crystal; symmetry; case; method; remark; result; measured
monoclinic Bi2Sb2STe5; P2/m; two-dimensional structure, 1 layer; r2SCAN+D3(BJ); -; computed smallest direct gap 1.180 eV; -
HfZrC2; P-3m1; -; vdW-DF-cx; -; density of states within about 0.4 eV of the Fermi level 0.155 states/eV per atom; -
Ba8Au5Ag; I-4; neutral Ag-on-Au antisite (site 1 of 2), 28-atom cell, from the pure elements; r2SCAN+SOC; doubtful: it includes the strain energy of another functional's geometry; formation energy 1.2 eV; -
B4P2AsSb; Cm; Ge substituting for As, 1 in 4; DFT-LDA; -; "computed widest gap near the Fermi level 0.558 eV; computed gap between filled and empty levels 0.000 eV"; -
Ba6Bi3O2; I4/mmm; neutral O vacancy, 33-atom cell; vdW-DF-C09; -; density of states within about 0.4 eV of the Fermi level 0.452 states/eV per atom; -
tetragonal ZrS; I41md; Ti incorporated on the Zr sublattice, 1 in 18; GW (G0W0@HSE06); doubtful; "computed widest gap near the Fermi level 0.286 eV; computed gap between filled and empty levels 0.286 eV"; undoped ZrS (NaCl type, Fm-3m): band gap 0 eV (a metal, no gap)
hexagonal La4MnOS6; P63mc; -; PBEsol+DMFT; not the ground state; "largest lasting moment of a d shell in the paramagnet 4.751 μB; largest instantaneous moment of a d shell 4.778 μB"; -
L12 Ni3Sn; Pm-3m; Ca substituting for Sn, 1 in 8; r²SCAN; -; density of states within about 0.4 eV of the Fermi level 0.860 states/eV per atom; -
LaYAg2; P4/mmm; -; HSE; -; "density of states within about 0.2 eV of the Fermi level 0.586 states/eV per atom; mean Fermi velocity 6.013 10⁵ m/s"; -
alpha-MoB2; -; neutral B-site vacancy, 24-atom cell, Mo-rich; r2SCAN+rVV10; doubtful: it includes the strain energy of another functional's geometry; formation energy -0.8 eV; -
Ti2Te2P; R-3m; sheet, 3 layers; r2SCAN+rVV10; -; work function 5.1 eV; -
orthorhombic Sr3LiPd3; Cmcm; -; GGA-PBEsol; -; "density of states within about 0.4 eV of the Fermi level 0.420 states/eV per atom; shear modulus (Hill average) 20.32 GPa; Young's modulus (Hill average) 53.07 GPa; highest zone-centre vibration of the computed cell 369.9 cm⁻¹; Poisson's ratio (Hill average) 0.306; longitudinal speed of sound in a polycrystal 3.566 km/s"; -
monoclinic Ti4Co3IrGe4; Pm; -; GGA-PBEsol; -; volume 14 Å³ per atom; -
SrCaNi4F12; C2/m; -; r²SCAN; -; "density 4.111 g/cm³; mean distance to the nearest neighbour 2.032 Å; lattice constant a 11.40 Å; lattice constant b 9.030 Å; lattice constant c 5.209 Å; β of the conventional cell 117.2 °"; -
(10-10) hexagonal Ca2Mg6Y surface; P6/mmm; 7.9 Å film; DFT-LDA; doubtful: it includes the strain energy of another functional's geometry; surface energy 0.7 J/m²; -
CaNbB4; P6/mmm; -; r²SCAN; -; computed band gap 0.0 eV; -
tetragonal AuSn5Sb4; I4/mmm; neutral Sn interstitial, 30-atom cell, from the pure elements; GGA-PBEsol; doubtful: a reported test of magnetic order or of stability may not show what is said of it; formation energy 0.2 eV; -
orthorhombic Ag2SnSe3; Fdd2; Cd incorporated on the Ag sublattice (site 1 of 3), 1 in 8; GGA-PBEsol; -; substitution energy -0.4 eV; -
(001) cubic CaIrP surface; P213; 6.1 Å film; HSE12s; -; computed band gap 0.0 eV; -
AuCu2Sn4; -; (0001)-cut slab, about 9 Å thick (on the ordered crystal's own axes); HSEsol; -; computed band gap 0.0 eV; -
NbV3Mo2Si2; Pmm2; -; GGA-PBEsol; -; bulk modulus 226 GPa; -
NiSeS; -; N substituting for S in a sheet, 12.5% N; GGA-PBEsol; -; work function 5.1 eV; -
monoclinic Pt3Sn2SeS9; Cm; two-dimensional structure, 2 layers; optB88-vdW; doubtful; electron affinity 4.9 eV; -
trigonal Cd2SnS2Se; P3m1; neutral S on the Sn site, 24-atom cell; r²SCAN; -; "computed widest gap near the Fermi level 0.352 eV; computed gap between filled and empty levels 0.352 eV"; -